Simulation summary

gaseous TiBr⁺ (triplet, cation of: titanium monobromide) was studied in ωB97X-D3(BJ), where its R_Ti–Br equals 2.320 Å.